Simulation summary

* surface reaction OCCH$_{2}$CC(O)O_ads → CH$_{2}$CC(O)O_ads + CO_ads over Ir(100): rev-vdW-DF2 C-C distance in the transition state (breaking bond) 2.06 Å, magnitude of the transition state's imaginary frequency (rigid slab) 509 cm-1, net Bader charge on the adsorbate in the transition state -0.83 e, zero-point correction to the forward barrier -0.08 eV